First-principles data

ilmenite-type zinc metasilicate by DFT (LDA) (remark: doubtful: it includes the strain energy of another functional's geometry) -> enthalpy of formation -2.6 eV atom⁻¹ [lab value: ZnSiO3 (phase not stated): formation enthalpy = -1263 kJ/mol (298 K)]
tetragonal CdH<sub>4</sub>Pb [P4/mmm, tetragonal] by AM05 -> enthalpy of formation 0.5 eV atom⁻¹
orthorhombic ordered Sb<sub>0.5</sub>PAs<sub>0.5</sub>Ga [Imm2, orthorhombic] by DFT (LDA) -> enthalpy of formation 0.0 eV atom⁻¹
NaYCrO4 [Pbcm] by PBE+U -> enthalpy of formation -2.7 eV atom⁻¹
trigonal ordered Ga<sub>0.375</sub>Al<sub>0.625</sub>N [P3m1, trigonal], P3m1 order with 25% unlike pairs by DFT (r2SCAN) (remark: doubtful: it includes the strain energy of another functional's geometry) -> enthalpy of formation -1.3 eV atom⁻¹
tetragonal ordered Mg<sub>0.5</sub>Cd<sub>0.5</sub>PbO<sub>2</sub> [P4mm, tetragonal] by DFT (r2SCAN) (remark: doubtful: it includes the strain energy of another functional's geometry) -> enthalpy of formation -1.5 eV atom⁻¹
cubic AlB<sub>3</sub>N<sub>4</sub> [P-43m, cubic] by rSCAN -> enthalpy of formation -1.2 eV atom⁻¹
monoclinic AlGa<sub>2</sub>In<sub>3</sub>Sb<sub>6</sub> [C2, monoclinic] by PET-OMat-S (machine-learned potential) -> enthalpy of formation -0.1 eV atom⁻¹
cubic AuInMnNi [P-43m, cubic] by DFT-PBEsol -> enthalpy of formation 0.0 eV atom⁻¹
CsGaF4 [I-4m2] by DFT (r2SCAN) -> enthalpy of formation -2.9 eV atom⁻¹
rhombohedral KLiNbO<sub>6</sub>Sb [R3, rhombohedral] by SevenNet-l3i5+D3(BJ) (machine-learned potential) -> enthalpy of formation -2.0 eV atom⁻¹
trigonal Ge<sub>2</sub>Pt<sub>7</sub>Si<sub>2</sub> [P3m1, trigonal] by DFT (r2SCAN) (remark: doubtful: it includes the strain energy of another functional's geometry) -> enthalpy of formation -0.4 eV atom⁻¹
rhombohedral BiCa<sub>4</sub>Li<sub>2</sub>Pb [R-3m, rhombohedral] by DFT (LDA) (remark: doubtful: it includes the strain energy of another functional's geometry) -> enthalpy of formation -0.5 eV atom⁻¹
orthorhombic Er<sub>2</sub>Mn<sub>12</sub>Pr [Immm, orthorhombic] by DFT-PBE -> enthalpy of formation 0.1 eV atom⁻¹
Ga5PSb4 [I-4] by DFT-PBE (remark: doubtful: it includes the strain energy of another functional's geometry) -> enthalpy of formation -0.2 eV atom⁻¹
K2Ge2Si2O7 [P-3m1] by SevenNet-0 (machine-learned potential) -> enthalpy of formation -2.2 eV atom⁻¹